First-principles data

CuCNSe (P63mc)
functional: DFT-r2SCAN
remark: doubtful
electron band mass: 0.54 mₑ

Pb3Si3N8 (P-6)
functional: DFT-HSE06
atomic volume: 14 Å^3/atom

Nb3Se (Pm-3n)
functional: DFT-HSE06
DOS within ~0.2 eV of EF: 0.484 states/eV per atom

CaCrBr6 (R-3)
functional: DFT-HSE06
lowest Γ-point phonon frequency excluding acoustic modes (imaginary reported as negative): 43.61 cm^-1

Ba2HfSnS6 (Pmn21)
functional: DFT-PBEsol
atomic volume: 25 Å^3/atom

Ba2LiAg3Sn4 (P-4m2)
functional: PET-OMat-S (machine-learned potential)
GH: 17.06 GPa
VRH Young's modulus: 45.22 GPa
C11: 67.10 GPa
C12: 26.06 GPa
C13: 35.47 GPa
C33: 61.21 GPa

ScCoC (P42/mmc), spins alternating (100) planes
functional: DFT-r2SCAN
remark: doubtful: it includes the strain energy of another functional's geometry
total energy with respect to the ferromagnetically initialised solution: -20.37 meV per Co atom

VSTe (I212121), on the lattice of SnSTe
functional: DFT-r2SCAN
DOS within ~0.2 eV of EF: 0.569 states/eV per atom
spin polarisation of the electronic states near the Fermi level: 99.99 %
largest atomic spin magnetic moment: 1.479 μB